Calculations on In-site Ag (Ag<sub>In</sub>) in ordered In<sub>0.5</sub>Al<sub>0.5</sub>P (space group #115) with DD-RSH-CAM yield a shortest Ag–P bond length, q = -2 of 2.50 angstrom and a distance of the Ag atom from the lattice site, charge -2 of 0.02 angstrom.